* tetragonal MgSnO₂ in P4mm, No. 99: DFT (LDA) average volume per atom 16.6 A^3/atom